Calculated properties

An O atom (bonded to 4 In; 2.64 Å from the defect) at an O vacancy (charge 0; the missing O was bonded to 3 In; nearest metals In at 1.9 Å, In at 2.1 Å, In at 2.4 Å, Ga at 3.3 Å and Ga at 3.6 Å) in InGaZnO₄ in a low-density amorphous state at 4.75 g/cm³ was studied in LAK on r²SCAN geometries (remark: such values missed their lab check; a learned potential made the glass), where its ¹⁷O quadrupolar coupling constant C_Q equals -3.37 MHz. Within r²SCAN-D4//ωB97X-D3(BJ), gaseous IrO (name: iridium monoxide) (remark: the doublet is spin-contaminated, so the true gap may differ much; a ground state's spin is unsure) is found to have a change in electronic energy from quartet to doublet of -0.04 eV. an asymmetric 91° GB with boundary planes (9 1̄ 2) and (0 1 5̄) in WSi₂ with the C11b structure was studied in r²SCAN + Landauer transport (remark: this method missed its lab check on pure metals' clean boundaries; a lower structure may exist; sensitive to the cell, as the crystal has few channels), where its specific resistance equals 13.3 fΩ m², its average reflection probability R for electrons incident from the (9 1̄ 2) grain equals 62.8 %, its average reflection probability R for electrons incident from the (0 1 5̄) grain equals 68.1 % and its Landauer conductance per unit area equals 0.04911 ×10¹⁵ S/m². Within scalar-relativistic MP2, the Sn–Hf pair (neutral atoms, isolated) (lowest-lying state found, unrestricted orbitals) (remark: unlike r2SCAN's) is found to have a twice the total spin projection (2S_z) at 1.4 Å of 0.00 and a twice the total spin projection (2S_z) at 1.5 Å of 0.00. Within rev-vdW-DF2, NiO(EtCp) adsorbed on Ni(111) is found to have a net QTAIM charge on the adsorbate of -0.53 e, a ΔΦ_ads at an area of 0.85 nm² per adsorbate of -1.06 eV and a maximum harmonic vibrational wavenumber of the adsorbate of 3147 1/cm. H atom transfer from adsorbed CH₂CNH to the Si-terminated NiSi₂(111) surface, leaving CH₂CN* was studied in rev-vdW-DF2 (remark: not checked against measurements), where its reaction energy for separately adsorbed reactants and products equals 0.42 eV. Within r²SCAN+rVV10, polar orthorhombic (Pca21) ZrO2 with Ca on 6.25% of the cation sites and compensating vacancies on 3.12% of the O sites (stress-free, one quasi-random Zr30Ca2O62 cell, single domain, axis 1 the long one and 3 along the polarization as counted from fluorite) (remark: the polar phase is strongly distorted) is found to have an e33^clamped-ion of 0.43 C/m², an e33^int of -0.11 C/m² and an elastic stiffness coefficient C33, clamped-ion contribution of 440 GPa. the formation of Pt(C₂H₅)(acac) and Zn(C₂H₅)(acac) from Pt(acac)2 and Zn(C₂H₅)₂ by gas-phase ligand exchange (acac: acetylacetonate) was studied in transition-state theory with Eckart tunneling on PBE0-D3(BJ)//ωB97X-D3(BJ) (remark: not checked against measurements), where its log10 of the bimolecular rate constant in cm³/(molecule·s) at 100 °C (high-pressure limit) equals -27.4, its log10 of the bimolecular rate constant in cm³/(molecule·s) at 200 °C (high-pressure limit) equals -24.9, its log10 of the bimolecular rate constant in cm³/(molecule·s) at 300 °C (high-pressure limit) equals -23.3 and its log10 of the bimolecular rate constant in cm³/(molecule·s) at 400 °C (high-pressure limit) equals -22.1. a free-standing (112) film of 6 cation layers cut from tetragonal (P42/nmc) Hf0.5Zr0.5O2 (indexed on a 3.6 × 3.6 × 5.2 Å cell, Hf and Zr in alternate planes, bare) was studied in r²SCAN+rVV10 (remark: not checked against measurements; the film left that phase as it relaxed, and what it became depends on the search), where its mean d(M–O_2c) at the surface equals 2.00 Å, its average Bader charge on surface O atoms bonded to 2 cations equals -1.25 e, its mean d(M–O_3c) at the surface equals 2.10 Å and its average Bader charge on surface O atoms bonded to 3 cations equals -1.31 e. gaseous TiF4 (10 Pa in 100 Pa of N2) was studied in unimolecular rate theory on CCSD(T)//PBE0-D3(BJ) (remark: the same calculation in ωB97M-V missed its lab check on main-group rates), where its common logarithm of the upper bound to the total one-step unimolecular thermal decomposition rate in s⁻¹ at 100 °C equals -59.5, its common logarithm of the upper bound to the total one-step unimolecular thermal decomposition rate in s⁻¹ at 200 °C equals -43.4, its common logarithm of the upper bound to the total one-step unimolecular thermal decomposition rate in s⁻¹ at 300 °C equals -33.1 and its common logarithm of the upper bound to the total one-step unimolecular thermal decomposition rate in s⁻¹ at 400 °C equals -26.0. Within GGA-PBEsol, Sc-doped wurtzite GaN with Sc on 16.7% of cation sites ((0001) film, ε_xx = ε_yy = -3%, single SQS cell (Ga₄₀Sc₈N₄₈), lowest unconstrained switching pathway found, 48 f.u. switched) (remark: not checked against measurements) is found to have a polarization reversal barrier of 108.2 meV per formula unit. Ge migration by the vacancy mechanism in CuAl2 (space group I4/mcm) (on Al's site, paired with a vacancy of Al) was studied in RPBE on r²SCAN geometries (remark: not checked against measurements), where its solute–vacancy binding energy (positive = attractive) equals 0.12 eV. An O atom (bonded to 2 In and 2 Zn at 1.98 to 2.63 Å) in amorphous indium gallium zinc oxide with an atomic ratio of In:Ga:Zn = 2:1:2 (pristine, quenched model 2) was studied in r²SCAN with semicore states (remark: such values missed their lab check; a learned potential made the glass), where its ¹⁷O quadrupolar coupling constant C_Q equals 3.37 MHz. Within r²SCAN on r²SCAN+rVV10 geometries, a surface Ir atom (bonded to 9 Ir, and to As of the adsorbate; 1.2 Å below the adsorbate-free surface's top heavy atom) beside intact adsorbed AsH3 on Ir(111), with a quarter layer of O in fcc hollows (2×2) (coverage 0.98 per nm²) is found to have a Bader charge on Ir in the ground state of -0.14 e and a Bader charge on Ir in the core-hole state, including the charge of the hole of -0.28 e. Within harmonic transition-state theory on rev-vdW-DF2, CH₃N(ads) → CH₃(ads) + N(ads) on Al₃Sc(111) with mixed Al/Sc termination (remark: this method missed its lab check on barriers) is found to have a lg(k_fwd/s⁻¹) at 200 °C of -5.2, a lg(k_fwd/s⁻¹) at 300 °C of -1.7, a lg(k_fwd/s⁻¹) at 400 °C of 0.7 and a log10 of the reverse rate coefficient in s⁻¹ per surface site at 300 °C, for unit coverages of the reacting species of -0.6. Within PW6B95-D3(BJ)//ωB97X-D3(BJ), the reactant complex of the gas-phase oxidative addition RhCl3 + HCl → RhHCl4 (singlet) (remark: not checked against measurements; a ground state's spin is unsure) is found to have a H_rel (298 K, separated reactants as zero) of -44.7 kJ/mol. Al(N(CH₃)₂)Cl₂ adspecies on the (110) surface of Al/Ir-terminated IrAl was studied in RPBE//rev-vdW-DF2 (remark: the same calculation in rev-vdW-DF2 missed its lab check), where its energy of adsorption (negative = exothermic) equals -1.19 eV and its energy of formation from Al(s), CH₄(g), NH₃(g), HCl(g) and H₂(g) equals -1.17 eV. interstitial O at the asymmetric 64° grain boundary (8 -9 1 12)/(3 2 -5 -18) in hcp Ru (site ranked 30 of 159 from the most stable by a learned potential, 0.8 solute atoms per nm²) was studied in r²SCAN + Landauer transport (remark: this method missed its lab check on pure metals' clean boundaries), where its solute contribution to the specific grain boundary resistance equals 0.026 fΩ m², its specific resistance equals 0.718 fΩ m², its average reflection probability R for electrons incident from the (8 9̄ 1 12) grain equals 54.4 %, its average reflection probability R for electrons incident from the (3 2 5̄ 1̄8) grain equals 56.3 % and its Landauer conductance per unit area equals 0.7709 ×10¹⁵ S/m². The reaction HfCl4 → HfCl3* + Cl* on amorphous HfO2 with 6.7 OH per nm² (1.19 nm² cell, gas at 10 Pa) was studied in transition-state theory on ωB97M-V//r²SCAN+rVV10 (remark: r2SCAN+rVV10 missed its lab check on sticking probabilities; one patch of a glass that a learned potential made; the product can fall back, so it assumes a further step that takes 1 s), where its log₁₀ of the net reaction rate per surface site (s⁻¹) at 150 °C, side reactions ignored equals -1.5, its log₁₀ of the net reaction rate per surface site (s⁻¹) at 250 °C, side reactions ignored equals -1.1, its log₁₀ of the net reaction rate per surface site (s⁻¹) at 350 °C, side reactions ignored equals -0.9 and its log₁₀ of the net reaction rate per surface site (s⁻¹) at 450 °C, side reactions ignored equals -0.8. The point defect Na_Ga in wurtzite GaN (space group P6₃mc) (charge +1, spin 3/2, about C3v symmetry, nucleus: Ga with 4 N at 1.94 to 1.95 Å, 3.45 Å from the atom with the most spin, mean of 3 alike) was studied in PBEsol on HSE06 geometries, where its net unpaired spin inside the atomic Voronoi polyhedron equals -0.001 electrons. Within LAK on r²SCAN geometries, a Ga atom (bonded to 4 O; 2.59 Å from the defect) at interstitial H (charge -1; as H on metal; nearest metals Ga at 1.6 Å, Zn at 2.1 Å, Ga at 2.6 Å, Zn at 2.7 Å and Ga at 3.1 Å) in amorphous indium gallium zinc oxide with an atomic ratio of In:Ga:Zn = 1:1:2 (remark: such values missed their lab check; a learned potential made the glass; usually not the lowest form at this charge) is found to have a ⁷¹Ga NMR quadrupolar coupling parameter C_Q of 25.5 MHz. The reaction [C5H7O2]* + MoO2Cl2 → Cl* + [C5H7O2]MoO2Cl* at a full inhibitor layer of acetylacetone (enol) (bound by Hacac + OH* → C5H7O2* + H2O; 0.7 per nm²) on methylated amorphous SiO₂ as a model for SiOCH, with 2.8 Si–CH₃ nm⁻² and 1.4 OH nm⁻² (1.45 nm² supercell, gas pressure 10 Pa) was studied in transition-state theory on ωB97M-V//r²SCAN+rVV10 (remark: not checked against measurements; from a constrained structure, not a true saddle; one patch of a glass that a learned potential made; the product can fall back, so it assumes a further step that takes 1 s; the slab may have a lower form; with estimated vibrations), where its log₁₀ of the net reaction rate per surface site (s⁻¹) at 250 °C, side reactions ignored equals -22.7, its log₁₀ of the net reaction rate per surface site (s⁻¹) at 400 °C, side reactions ignored equals -20.7 and its log₁₀ of the net reaction rate per surface site (s⁻¹) at 550 °C, side reactions ignored equals -19.3. Cleavage on the (110) plane of Si (space group Fd-3m) (with a stepped cut in a cell of 7.69 × 10.88 Å) was studied in r²SCAN+rVV10 on r²SCAN geometries (remark: not checked against measurements), where its relaxed W_sep (two-surface total, lowest-energy r2SCAN geometry found) equals 3.66 J/m². Within PBE0-D3(BJ)/SMD//B3LYP-D4, hydrolysis of the Si–N bond in the silicon nitride cluster model Si(OH)₃-NHSi(OH)₃ by water in aqueous solution (associative route in pure H₂O, 3 explicit waters in addition to the reactants) (remark: this method missed its lab check; the change with temperature is unreliable; ωB97M-V's Si-N barriers are far below those from measured etch rates) is found to have a log10 k (Eyring, per bond, k in s⁻¹, 80 °C, pure water) of 1.7 and a log10 k (Eyring, per bond, k in s⁻¹, 160 °C, pure water) of 1.7. Within ωB97M-V on a saddle from the learned potential OrbMol-v2, the gas-phase formation of RuOClF₃ and AlCl₂F from RuOF₄ and AlCl₃ via ligand exchange (remark: not checked against measurements; DFT didn't confirm this saddle) is found to have a relative electronic energy of the singlet TS for step 1 of 2 (separated reactants taken as zero) of -69.3 kJ/mol. Within ωB97M-V//ωB97X-D3(BJ), the appearance of F⁺ from gaseous NbF₄ under electron impact (co-products: NbF₃ + 2 e⁻) (remark: not checked against measurements; a ground state's spin is unsure) is found to have a thermodynamic threshold (T = 0 K) of 23.12 eV. vacancy-compensated Cd-doped ZrO₂ (monoclinic, P21/c) with 6.25% Cd on cation sites and 3.12% vacancies on O sites (fully relaxed Zr₃₀Cd₂O₆₂ supercell, one special quasi-random structure) was studied in r²SCAN+rVV10, where its density ρ equals 5.805 g/cm^3 and its effective polar-mode frequency equals 343 1/cm. Within GGA-PBEsol, Pca2₁ Hf₀.₅Zr₀.₅O₂ with 6.25% Ge on the cation sites (polar-phase (111) in-plane lattice, ε_∥ = +1%, this phase in its lowest-energy epitaxial orientation, single quasirandom Hf₁₅Zr₁₅Ge₂O₆₄ supercell) (remark: not checked against measurements) is found to have a calculated electronic band gap (counting any defect levels) of 3.76 eV. Within transition-state theory on HSE06-D3(BJ)//r²SCAN+rVV10, the reaction O-H* + MoO2Br2 → O-MoO2Br* + HBr on hydroxylated monoclinic ZrO₂ (1̄11) surface with a bridging OH density of 4.5 nm⁻² (1.33 nm² supercell, gas pressure 10 Pa) (remark: r2SCAN+rVV10 missed its lab check on sticking probabilities; with estimated vibrations) is found to have a log k_b (base 10, backward reaction, s⁻¹) at 250 °C of 10.6 and a log10 of the reaction probability per surface collision at 250 °C of 0.0. Within PBE0-D3(BJ), the gas-phase reaction Mg(dmamp)2 → Mg(dmamp) + dmamp (dmamp: 1-dimethylamino-2-methyl-2-propoxo) (remark: not checked against measurements) is found to have a bond dissociation enthalpy at 298 K of 458.0 kJ/mol and a reaction entropy at 298 K and 1 bar of 228 J/(mol K). Within PBE0-D3(BJ), gaseous Cu(acac)2 (acac: acetylacetonato) is found to have an interatomic distance between the central copper atom and the oxygen atom of the ligand of 1.911 Å, a central Cu atomic charge from intrinsic atomic orbitals of 1.28 e and a Bader partial charge on the Cu centre of 1.25 e. Within HSE06 hybrid DFT, the point defect Rhᵢ in beta-Si₃N₄ (space group P6₃/m) (net spin moment: 1 μB for charge -2, 0 μB for charge -3) (remark: one charge is never the lowest (negative U); the same atoms are lower as another defect) is found to have a configuration coordinate displacement ΔQ for the -2/-3 transition of 1.65 amu^½ Å and a max. atomic displacement, -2/-3 of 0.22 Å.